With DFT (r2SCAN), we obtain for ilmenite-type zinc metastannate [R-3] (-0.5% [0001] uniaxial strain) a lattice constant a of 5.316 Å, a lattice constant c of 14.01 Å, a density of 6.746 g/cm³, a mean distance to the nearest neighbour of 2.033 Å, a shortest distance from Zn to its first shell of neighbours of 2.031 Å and a longest distance from Zn to its first shell of neighbours of 2.291 Å. Experimentally, unstrained ZnSnO3 (ilmenite, R-3) has a = 5.284, c = 14.091 Å (powder X-ray diffraction).
With DFT-PBEsol, we obtain for LaCmBr3Cl3 [P-6] a lattice constant a of 7.613 Å, a lattice constant c of 4.292 Å, a density of 5.644 g/cm³, a mean distance to the nearest neighbour of 2.938 Å, a shortest distance from La to its first shell of neighbours of 2.904 Å and a longest distance from La to its first shell of neighbours of 3.097 Å.
Calculations on ordered Mg6AgAl0.5Ga0.5 [Cmmm] with DFT-PBEsol yield a lattice constant a of 6.422 Å, a lattice constant b of 15.92 Å, a lattice constant c of 6.406 Å, a density of 3.064 g/cm³, a mean distance to the nearest neighbour of 2.938 Å and a shortest distance from Al to its first shell of neighbours of 2.893 Å.
With DFT-PBEsol, we obtain for U3ReO12 [Im-3m] a lattice constant a of 8.106 Å, a density of 6.812 g/cm³ and a mean distance to the nearest neighbour of 1.976 Å.
With r2SCAN+rVV10, we obtain for HfNbS4 [P-3m1] (+0.8% [1-100] uniaxial strain) a lattice constant a of 3.529 Å, a lattice constant c of 23.50 Å, a density of 5.260 g/cm³, a mean distance to the nearest neighbour of 2.510 Å, a shortest distance from Hf to its first shell of neighbours of 2.516 Å and a longest distance from Hf to its first shell of neighbours of 2.522 Å.
With r2SCAN+rVV10, we obtain for Mo2HfPtSe8 [P2/m] (under 2 GPa pressure) a lattice constant a of 6.243 Å, a lattice constant b of 3.518 Å, a lattice constant c of 11.60 Å, a density of 7.804 g/cm³, a mean distance to the nearest neighbour of 2.549 Å and a mean distance from the Hf site to its 6 nearest neighbours of 2.633 Å.
Calculations on ordered Sr2.5Ca0.5Mg2 [P4/mmm] with DFT (r2SCAN) yield a lattice constant a of 4.183 Å, a lattice constant c of 22.53 Å, a density of 2.423 g/cm³ and a mean distance to the nearest neighbour of 3.669 Å.
With DFT (r2SCAN), we obtain for Ga4Al4P5As3 [Pmm2] a lattice constant a of 3.918 Å, a lattice constant b of 7.837 Å, a lattice constant c of 11.07 Å, a density of 3.744 g/cm³ and a mean distance to the nearest neighbour of 2.384 Å.